r2SCAN meta-GGA gives neutral S_Ag in orthorhombic AgLaS₂SrTe (Cmcm, orthorhombic) (36-site supercell) (remark: doubtful) a total magnetic moment per cell of 0.333 μ_B and a highest spin magnetic moment among all atomic sites of 0.080 μ_B.

r2SCAN meta-GGA gives a neutral Sr-on-Al antisite in SrAl2S4 (Cccm) (28-atom cell) (remark: doubtful) a total magnetic moment per cell of 0.500 μ_B and a highest spin magnetic moment among all atomic sites of 0.169 μ_B.

HSE06+D3(BJ) gives Na_Mo in 2H-molybdenum diselenide (on 1 of 8 sublattice sites) (remark: doubtful: the moment doesn't fit the electron count, so bands are partly filled on this k-mesh) a total magnetic moment per cell of 2.5 μ_B and a highest spin magnetic moment among all atomic sites of 0.450 μ_B.

rVV10 gives Ge substituting for N (site 1 of 2) in AgC4N3 (Ima2) (1 in 12) a total magnetic moment per cell of 1 μ_B and a highest spin magnetic moment among all atomic sites of 0.066 μ_B.

MS0 predicts that Cr_Ni in tetragonal nickel tantalate (P4₂/mnm, tetragonal) (Cr doping level: 25%) (remark: doubtful: the moment doesn't fit the electron count, so bands are partly filled on this k-mesh) has a total magnetic moment per cell of 8.667 μ_B and a highest spin magnetic moment among all atomic sites of 2.974 μ_B.

GGA-PBEsol predicts that Sb_Co in double perovskite CoO₆Sr₂Te (on 1 of 4 sublattice sites) has a total magnetic moment per cell of 8 μ_B and a highest spin magnetic moment among all atomic sites of 2.350 μ_B.

r2SCAN+D3(BJ) gives neutral Taᵢ in monoclinic tantalum tetrachloride (C2/m, monoclinic) (40-site supercell) a total magnetic moment per cell of 1 μ_B and a highest spin magnetic moment among all atomic sites of 0.188 μ_B.

r2SCAN meta-GGA predicts that Ir_Fe in tetragonal iron trigallide (P4₂/mnm, tetragonal) (on 1 of 8 sublattice sites) (remark: doubtful) has a total magnetic moment per cell of 1 μ_B and a highest spin magnetic moment among all atomic sites of 0.890 μ_B.

PBEsol+D3 gives Sb_Mg in cubic rubidium magnesium chloride (Pm3̄m, cubic) (on 1 of 7 sublattice sites) a total magnetic moment per cell of 1 μ_B and a highest spin magnetic moment among all atomic sites of 0.574 μ_B.

Hartree-Fock gives Y_Nb in rhombohedral LN (R3c, rhombohedral) (on 1 of 8 sublattice sites) a total magnetic moment per cell of 2 μ_B and a highest spin magnetic moment among all atomic sites of 0.878 μ_B.

GGA-PBEsol gives Fe_Pd in hexagonal CoNi₂Pd (P6̄m2, hexagonal) (on 1 of 9 sublattice sites) (remark: doubtful) a total magnetic moment per cell of 32.93 μ_B.

r2SCAN meta-GGA gives neutral Al_As (site 7 of 7) in triclinic Al₂As₇GaIn₄ (P1, triclinic) (28-site supercell) (remark: doubtful: the moment doesn't fit the electron count, so bands are partly filled on this k-mesh) a total magnetic moment per cell of 0.553 μ_B and a highest spin magnetic moment among all atomic sites of 0.068 μ_B.

MVS gives Si substituting for O in rock-salt BaO (Fm-3m) (12.5% Si) a total magnetic moment per cell of 2.008 μ_B and a highest spin magnetic moment among all atomic sites of 0.502 μ_B.

r2SCAN+rVV10 predicts that neutral Hᵢ in trigonal BaIrO₆Pd (P312, trigonal) (27-site supercell) has a total magnetic moment per cell of 8 μ_B and a highest spin magnetic moment among all atomic sites of 1.202 μ_B.

GGA-PBEsol gives neutral V_Hg in rhombohedral HgO₂Sr (R3̄m, rhombohedral) (28-site supercell) a total magnetic moment per cell of 2 μ_B and a highest spin magnetic moment among all atomic sites of 0.655 μ_B.

r2SCAN+D3(BJ) gives Se_I (site 1 of 2) in triclinic I₂O₁₅S₄ (P1, triclinic) (Se doping level: 25%) a total magnetic moment per cell of 1 μ_B.

HSE06 hybrid DFT gives neutral V_Cd in rhombohedral Cm₃CdO₄ (R3̄m, rhombohedral) (32-site supercell) a total magnetic moment per cell of 0.059 μ_B and a highest spin magnetic moment among all atomic sites of 6.585 μ_B.

r2SCAN meta-GGA gives P_O (5-fold site) in orthorhombic O₄Sr₂Zr (Pbam, orthorhombic) (on 1 of 16 sublattice sites) a total magnetic moment per cell of 1 μ_B and a highest spin magnetic moment among all atomic sites of 0.552 μ_B.

GGA-PBEsol gives Ti_Bi (site 1 of 2) in orthorhombic Bi₂O₇Sr₂ (Imma, orthorhombic) (on 1 of 8 sublattice sites) a total magnetic moment per cell of 1 μ_B and a highest spin magnetic moment among all atomic sites of 0.576 μ_B.

AM05 gives Hf_Ru in tetragonal Al₂Ru (I4/mmm, tetragonal) (on 1 of 9 sublattice sites) a total magnetic moment per cell of 0.001 μ_B and a highest spin magnetic moment among all atomic sites of 0.000 μ_B.

GGA-PBEsol predicts that a neutral Ga vacancy (site 2 of 3) in Ga3Al2N2P3 (Cm) (30-atom cell) (remark: doubtful) has a total magnetic moment per cell of 0.324 μ_B and a highest spin magnetic moment among all atomic sites of 0.038 μ_B.

r2SCAN meta-GGA predicts that neutral V_As in tetragonal Al₂As₂InN (I4̄m2, tetragonal) (30-site supercell) has a total magnetic moment per cell of 1 μ_B and a highest spin magnetic moment among all atomic sites of 0.050 μ_B.

GGA-PBEsol predicts that neutral Ti_Mn in rhombohedral B₂MnO₆Ti (R3̄, rhombohedral) (40-site supercell) has a total magnetic moment per cell of 17 μ_B and a highest spin magnetic moment among all atomic sites of 4.202 μ_B.

GGA-PBEsol gives neutral Na_Sn (6-fold site) in rhombohedral ordered K₀.₅Na₀.₅SnCl₃ (R3, rhombohedral) (30-site supercell) (remark: doubtful: the moment doesn't fit the electron count, so bands are partly filled on this k-mesh) a total magnetic moment per cell of 0.556 μ_B and a highest spin magnetic moment among all atomic sites of 0.124 μ_B.